DFT-PBEsol predicts that H GB diffusion in bcc Mo (along the Σ3(111)[1-10] STGB) (remark: the same calculation in r2SCAN missed its lab check) has an E_segr vs the solute in its ground-state site in bulk Mo (<0 = bound) of -0.98 eV.